| Crystal | System | Method | r_Pt–F (bond cleaved in the reaction) [angstrom] | Mayer bond order for the platinum–fluorine bond that undergoes cleavage in the reaction | r_H–O (bond cleaved in the reaction) [angstrom] | Mayer bond order for the hydrogen–oxygen bond that undergoes cleavage in the reaction | r(Pt–O) for the bond made in the reaction [angstrom] | Pt-O Mayer bond order (bond formed by the reaction) |
|---|---|---|---|---|---|---|---|---|
| PtF6 + CH3OH → Pt(CH3O)F5 + HF protolysis transition state in the gas phase | step 1 of 2 on the triplet surface | ωB97X-D3(BJ) | 2.14 | 0.30 | 6.07 | 0.00 | 5.14 | 0.00 |